Computed values

crystal; space group; case; functional; remark; ²⁹Si a_iso [MHz]; silicon-29 dipolar hyperfine coupling constant (A∥ − A_iso)/2 [MHz]
4H-silicon carbide; No. 186; complex formed by H at an interstitial site and a substitutional Ge impurity at the Si site, 4H polytype, charge 0, spin 1/2, on the quasi-cubic site of Si, about Cs symmetry, nucleus: Si with 4 C at 1.89 to 1.91 Å and 1 H at 1.93 Å, 1.93 Å from the atom with the most spin; PBEsol on HSE06 geometries; "this charge is never the stable one; the isotropic part lacks core polarization"; -39.0; 0.14
β-Si3N4; P63/m; vacancy of N, charge -2, spin 1/2, on the N site with 3 Si at a mean 1.74 Å, about Cs symmetry, nucleus: Si with 4 N at 1.71 to 1.75 Å, 5.19 Å from the atom with the most spin, mean of 2 alike; DD-PBE0 on HSE06 geometries; the isotropic part lacks core polarization; -55.6; -2.60
diamond cubic Si; Fd-3m; Zn on Si's site next to a vacancy of Si, charge -2, spin 1, about C3v symmetry, nucleus: Si with 4 Si at 2.36 to 2.37 Å, 3.99 Å from the atom with the most spin, mean of 3 alike; hybrid DFT (HSE06); the isotropic part lacks core polarization; -10.5; -1.54
α-quartz SiO2; P3221; interstitial H, charge 0, spin 1/2, about C2 symmetry, nucleus: Si with 4 O at 1.61 Å, 3.62 Å from the atom with the most spin, mean of 2 alike; PBEsol on HSE06 geometries; "this charge is never the stable one; the isotropic part lacks core polarization"; -3.93; -0.47